First-principles data

- Al6GaSb4As3 (space group R3m): r²SCAN density 4.220 g/cc, mean nearest-neighbour (NN) spacing 2.542 angstrom, unit cell dimension a 4.215 angstrom, c lattice constant 72.37 angstrom, Sb-site bond length averaged over the 4 nearest neighbours 2.630 angstrom